Calculated properties

| crystal | system | method | remark | result |
|---|---|---|---|---|
| amorphous phase of InGaZnO4 (3 K/ps quench) | In atom (bonded to 5 O; 3.28 Å from the defect) at an O vacancy (charge +2; the missing O was bonded to 1 Ga and 2 Zn; nearest metals Ga at 2.0 Å, Zn at 2.1 Å, Zn at 2.7 Å, Ga at 3.1 Å and Ga at 3.1 Å) | r2SCAN | such values missed their lab check, which had only other elements; a learned potential made the glass; the structure isn't a minimum in HSE06; includes a lasting rearrangement of the glass | quadrupole coupling C_Q of ¹¹⁵In 413 MHz; field-gradient asymmetry η 0.62 |
| a-SiO2 (normal density, bond-switching model) | one CH4 molecule, solute at rest in its lowest-energy site in one amorphous cell, centred 3.07 Å from the nearest atom of the solute-free host, minimum solute–host separation r(H–O) = 2.56 Å | r2SCAN+rVV10 | the glass is a bond-switching model | harmonic wavenumber of the guest with the glass held still (highest mode) 3140 cm-1; harmonic wavenumber of the guest with the glass held still (2nd highest mode) 3140 cm-1; harmonic wavenumber of the guest with the glass held still (3rd highest mode) 3120 cm-1; harmonic wavenumber of the guest with the glass held still (4th highest mode) 3010 cm-1; harmonic wavenumber of the guest with the glass held still (5th highest mode) 1540 cm-1; harmonic wavenumber of the guest with the glass held still (6th highest mode) 1540 cm-1 |